Simulation summary

crystal  space group  case  functional  remark  formation energy per atom [eV per atom]
monoclinic BiAs$_{7}$Se$_{12}$  Pm, no. 6  -  DFT-LDA  doubtful: it includes the strain energy of another functional's geometry  -0.06
hexagonal GaIrV  P$\bar{6}$2m, no. 189  -  r2SCAN meta-GGA  -  -0.53
monoclinic In$_{2}$CuPd$_{8}$  C2/m, no. 12  -  SevenNet-l3i5 (machine-learned potential)  -  -0.31
SrCu2In5  C2/m  -  OFR2  doubtful: it includes the strain energy of another functional's geometry  -0.24
TiRu5Si4  P4/mmm  -  MACE-MPA-0 (machine-learned potential)  -  -0.68
orthorhombic Sn$_{2}$Cu$_{2}$Pd$_{3}$Ni  Pmmm, no. 47  -  r2SCAN meta-GGA  -  -0.25
monoclinic VMo$_{2}$S$_{3}$Se$_{3}$  Cm, no. 8  freestanding sheet, 1 layer thick  rev-vdW-DF2  -  -0.78
monoclinic TiZr$_{2}$Se$_{3}$Te$_{3}$  Cm, no. 8  -  HSE06+D3(BJ)  doubtful: it includes the strain energy of another functional's geometry  -1.17
orthorhombic TlCs$_{2}$Sb  Imm2, no. 44  -  r2SCAN+D3(BJ)-ATM+SOC  doubtful: it includes the strain energy of another functional's geometry  -0.50
Ga4AlAsSb4  Cm  -  r2SCAN meta-GGA  -  -0.27
tetragonal AlGaBa  P4/nmm, no. 129  -  MACE-MPA-0 (machine-learned potential)  -  -0.38
BaSrSi3  Amm2  -  DFT (PBEsol)  -  -0.45